TS2 for cleavage of the Zn–S bond of the ZnS model cluster Zn(OH)(H₂O)₂-SH by HF in water, 3 further explicit waters, etchant at 1 mol/L, a path on which the metal first binds the new group; at this point: Zn-S breaks
functional: ωB97M-V/SMD//B3LYP-D4
Zn-S Wiberg bond order (bond to the leaving group): 0.05
intrinsic atomic orbital charge on the central Zn: 1.56 e
intrinsic atomic orbital charge on the leaving S: -0.82 e